compound & system & method & remark & final-state energy on the reaction path, measured from the unreacted neutral site and isolated H$_2$ [eV] \\
\hline
an O vacancy near the interface of HfSiO4 on Si(001) & 2.7 Å into the amorphous HfSiO4 from interface 1, the upper (001) face of Si against HfSiO4, total charge 0, reaction: the O vacancy + H2 → 2 H on its cations & HSE06 & one path at one site in one model; an end point may not be fully relaxed; the path dips below its end; the end differs between HSE06 and r2SCAN; not checked against measurements & -0.58 \\